Computed values

hybrid DFT (HSE06) gives Cl substituting for Te in MgHgTe2 (I-42d) (1 in 20) (remark: doubtful) a ΔE_sub of -0.20 eV.

hybrid DFT (HSE06) predicts that Bi substituting for Pb (site 4 of 7) in Pb7S3SeTe3 (Cm) (1 in 21) (remark: doubtful: it includes the strain energy of another functional's geometry) has a ΔE_sub of 1.23 eV.

r2SCAN-L predicts that Pt incorporated on the S sublattice (site 2 of 3) in Cu2C3S3 (P-1) (1 of 12 replaced) (remark: doubtful: it includes the strain energy of another functional's geometry) has a ΔE_sub of 2.11 eV.

PET-OMAD-S (machine-learned potential) gives Sn substituting for As in MgHgSi2As4 (I-4) (1 in 20) a ΔE_sub of 1.21 eV.

HSE06+D3(BJ) predicts that P incorporated on the Se sublattice (site 1 of 7) in TaMo3Se7Te (P1) (1 of 14 replaced) (remark: doubtful: it includes the strain energy of another functional's geometry) has a ΔE_sub of 1.46 eV.

DFT-PBEsol predicts that Cu substituting for Mn (next to 2 Co, 4 Fe and 6 Mn) in Mn2FeCo (Pmm2) (1 in 16) (remark: doubtful) has a ΔE_sub of 1.04 eV.

PET-OMAD-S (machine-learned potential) predicts that Ca incorporated on the Sc sublattice in Y4ScAs5 (I4/m) (1 of 4 replaced) has a ΔE_sub of 0.57 eV.

N12 predicts that In incorporated on the Zn sublattice in Sc2Rh4ZnSn (R-3m) (1 of 4 replaced) (remark: doubtful: it includes the strain energy of another functional's geometry) has a ΔE_sub of -0.04 eV.

DFT (r2SCAN) gives Fe substituting for Al in NiZnAl4 (Fddd) (1 in 16) a ΔE_sub of 1.34 eV.

DFT-PBEsol gives S incorporated on the O sublattice in Ba2LaTaO6 (R-3) (1 of 18 replaced) a ΔE_sub of 2.69 eV.

r2SCAN+D4 gives Zn incorporated on the Hg sublattice in AgHg2AlTe4 (I-42m) (1 of 8 replaced) (remark: doubtful: it includes the strain energy of another functional's geometry) a ΔE_sub of -0.70 eV.

DFT (LDA) predicts that Ru incorporated on the Fe sublattice in UFe2P2 (I4/mmm) (1 of 10 replaced) (remark: doubtful) has a ΔE_sub of 0.63 eV.